Calculated properties

SnHf4O9 (C2) | optB86b-vdW | direction-averaged hole mass mh (harmonic mean): 2.178 m_e
PbSnZnBeSb₄ (I-4, #82) | PET-OMat-S (machine-learned potential) | G_Hill: 21.20 GPa | Hill Young's modulus EH: 54.37 GPa | elastic modulus C11: 59.60 GPa | elastic modulus C12: 32.78 GPa | elastic modulus C13: 32.18 GPa | elastic modulus C33: 61.26 GPa
Nb2OsNiSn2 (I-42d) | DFT (LDA) | calculated direct band gap: 0.467 eV
Ti₂BaSrN₄ (P4mm, #99) | DFT-PBEsol | elastic modulus C13: 71.89 GPa | elastic modulus C33: 147.0 GPa | elastic modulus C44: 43.56 GPa | Voigt-Reuss-Hill Poisson ratio ν_VRH: 0.314 | longitudinal sound velocity vl (polycrystalline): 6.009 km/s | S-wave velocity of the polycrystalline material: 3.132 km/s
Cd₂YCa (Fm-3m, #225) | HSE12s+SOC | average DOS within approximately ±0.2 eV of the Fermi level: 0.508 states/eV per atom | ⟨vF⟩: 6.971 10⁵ m/s
Nb₅C₂N₃ (P-6m2, #187) | DFT-PBEsol (remark: without LO-TO splitting) | top zone-centre optical mode: 679 cm^-1
ScNdSi (I4/mmm, #139) | DFT-PBEsol | magnetic moment: 1.34 μB per atom
CuFe₃ (P6₃/mmc, #194) | PBEsol+DMFT | largest lasting magnetic moment of any d shell in the paramagnetic regime: 1.949 μB | largest instantaneous d-electron local moment: 2.459 μB | quasiparticle mass enhancement 1/Z: 5.179
PtLaGeN (P4/nmm, #129) | DFT-r2SCAN | volume: 17.6 Å^3/atom
Zr3GeO8 (P-43m) | DFT-HSE06 | wavenumber of the lowest-lying optical phonon at the Brillouin zone centre (negative if imaginary): 144.8 cm^-1
Bi₄Y₄Gd₃La (C2/m, #12) | DFT-r2SCAN | ΔHf: -0.80 eV per atom
Hf4RhIn (P4/mmm), +2.4% biaxial strain in the (001) plane, other dimensions held | r2SCAN+rVV10 | average DOS within approximately ±0.2 eV of the Fermi level: 0.619 states/eV per atom
PbZrCa₂O₆ (R3, #146) | DFT-r2SCAN | G_Hill: 64.96 GPa | Hill Young's modulus EH: 168.9 GPa | elastic modulus C11: 253.7 GPa | elastic modulus C12: 120.5 GPa | elastic modulus C13: 91.95 GPa | elastic modulus C33: 179.7 GPa
AlGa₂B₃N₂P₄ (Cm, #8) | DFT-PBEsol | G_Hill: 93.16 GPa | Hill Young's modulus EH: 228.8 GPa | Voigt-Reuss-Hill Poisson ratio ν_VRH: 0.228 | longitudinal sound velocity vl (polycrystalline): 8.431 km/s | S-wave velocity of the polycrystalline material: 5.006 km/s | Debye temperature from elastic wave velocities: 700.9 K
PdBaO₃ (P6₃mc, #186), -1.2% uniaxial strain along [11-20] | DFT-r2SCAN | volume: 15.0 Å^3/atom
Ba4S3O (C2/m) | TASK | calculated energy band gap: 3.36 eV